DFT results

formula & symmetry & functional & density of states at the Fermi energy including spin-orbit interaction [per eV per atom] & E_coh (SOC) [eV per atom] \\
\hline
ordered Hf0.5Zr0.5Fe & P4/mmm, No. 123 & r²SCAN & 0.37 & 5.29 \\